DFT results

Ag3Au5 (Amm2) | HSE06 | mean density of states in a window of roughly ±0.4 eV centred on EF 0.255 states/eV per atom | highest phonon frequency at q = 0 for the cell used in the calculation 156.0 1/cm | mixing energy relative to Au and Ag in the P63/mmc structure -54.75 meV/atom
Hf3TaC4 (Pmmm) | LDA | volume 11.6 Å^3/atom